Simulation summary

| crystal | space group | system | functional | remark | result |
|---|---|---|---|---|---|
| InZnRhZr | F-43m | neutral V_Rh defect, 32-atom supercell, referenced to the pure elements | SevenNet-0 (machine-learned potential) | - | formation energy 1.5 eV |
| InAsS3 | - | sheet | mBEEF | - | IP 6.3 eV |
| (10-10)-oriented InAg2ScO4 surface | P-3m1 | slab thickness = 14.0 Å | r2SCAN | - | specific surface energy 0.8 J m-2 |
| GaCuHfSc | F-43m | - | r2SCAN | doubtful | N(E) within ~0.2 eV of EF 0.514 states/eV per atom; avg. Fermi velocity vF 3.244 10⁵ m/s |
| Ru6WTa5 | Immm | - | HSE06 | - | N(E) within ~0.4 eV of EF 0.397 states/eV per atom |
| Pd4Ni2Ge3 | Amm2 | - | MACE-MPA-0 (machine-learned potential) | - | vt (polycrystal) 1.686 km s⁻¹; ΘD (elastic) 233.4 K |
| BaPdZnSb2 | Cmme | Bi substituting for Sb (4-fold site), 1 in 12 | HISS | - | N(E) within ~0.4 eV of EF 0.198 states/eV per atom |
| Cu3Ba2O5 | C2/m | Li_Cu defect (4-fold site), 1 out of 15 | r2SCAN | - | lattice constant a 5.482 Å; unit-cell parameter b 18.37 Å; c 3.767 Å; average distance from the impurity site to the 4 nearest atoms 2.071 Å; relative change in mean atomic volume 0.006 % |
| In3Ti2 | P4/m | Ti-site vanadium, 1 out of 12 | HSE06 | - | N(E) within ~0.4 eV of EF 0.346 states/eV per atom; degree of spin polarisation around EF -2.76 %; net magnetic moment of the simulation cell (spin only) 0.627 μ_B; maximum atom-resolved spin moment 2.541 μ_B |
| (100)-oriented La5Se4S surface | I4/mmm | slab thickness = 4.2 Å | HSE06 | - | work function Φ 2.4 eV |
| AlInSe2 | Cc | S_Se defect (site 2 of 2), 1 out of 16 | LDA | doubtful: it includes the strain energy of another functional's geometry | ΔE_sub -0.5 eV |
| LaBrI2 | P21/m | (001) surface, 15.0 Å film | SOGGA | - | electron affinity (EA) 3.9 eV |
| Ga4Mn | Im-3m | Pt_Mn defect, 1 out of 8 | MACE-MPA-0 (machine-learned potential) | - | ΔE_sub 0.0 eV |
| (101)-oriented scheelite NbGdO4 surface | - | slab thickness = 9.4 Å | PBEsol | - | average nearest-neighbor distance 1.942 Å; slab thickness d between the centres of the outermost atoms 8.541 Å; smallest interatomic separation 1.824 Å |
| TaCo3 | I4/mmm | - | r2SCAN | - | lattice constant a 3.609 Å; c 14.39 Å |
| SnLa4Sb2 | I-42d | - | HSE06 | - | N(E) within ~0.4 eV of EF 0.770 states/eV per atom |